At the r2SCAN level, Y2TiNbGe2 (yttrium titanium niobium germanide) (No. 115) shows a largest local spin moment inside an integration sphere of 0.16 Bohr magnetons.